At the LAK ΔSCF on r²SCAN geometries level, an O atom (neighbours Ga at 1.80 Å (which has 4 O), Ga at 1.91 Å (5 O), In at 2.18 Å (5 O); 1.93 Å from the defect) at an O vacancy (charge +2; the missing O was bonded to 1 In, 2 Ga and 1 Zn; nearest metals Ga at 2.1 Å, In at 2.2 Å, Ga at 2.3 Å, Zn at 2.4 Å and Ga at 3.6 Å) in amorphous InGaZnO4 generated with a cooling rate of 270 K/ps (remark: not checked against measurements; a learned potential made the glass; without the cell's charged background, about 0.2 eV higher per unit of positive charge) shows an EB(O 1s) − ⟨EB(O 1s, defect-free film)⟩ of 1.07 eV.